DFT results

- Ca₂CrRe₂O₁₂ (space group Pba2): r2SCAN bulk elastic modulus 33 GPa
- Mn₂CoNi (space group Fm3̄m): r2SCAN bulk elastic modulus 183 GPa
- RuO₂H (space group P2₁): r2SCAN bulk elastic modulus 214 GPa
- LuWC2 (space group R-3m): r2SCAN bulk elastic modulus 257 GPa
- Si₂₈B₄C₃₁ (space group P4̄3m): r2SCAN bulk elastic modulus 224 GPa
- CsMnBi (space group P4/nmm): r²SCAN+rVV10 bulk elastic modulus 20 GPa
- Sc₂CuSi₃ (space group P6̄m2): r2SCAN bulk elastic modulus 109 GPa
- La₆Al₁₆Sn₁₆Sb₂₁ (space group P3̄m1): r2SCAN bulk elastic modulus 51 GPa
- CaAl₂Ge₂ (space group P3̄m1): r2SCAN bulk elastic modulus 64 GPa
- stannous oxide (SnO) (space group R3̄): r2SCAN bulk elastic modulus 24 GPa; vs experiment: SnO (P4/nmm): bulk modulus = 35 GPa
- Mg₁₉Zn₈N₁₈ (space group P31m): r2SCAN bulk elastic modulus 127 GPa
- Sc4NbV3Ir8Sb8 (space group P-4): r2SCAN bulk elastic modulus 161 GPa
- Fe₃Pd₂ (space group P4/mmm): r2SCAN bulk elastic modulus 173 GPa
- ReRuOsB6 (space group Amm2): r2SCAN bulk elastic modulus 339 GPa
- LaTaO4 (space group P2/c): r2SCAN bulk elastic modulus 146 GPa
- W₄ReN₃ (space group P3m1): r2SCAN bulk elastic modulus 386 GPa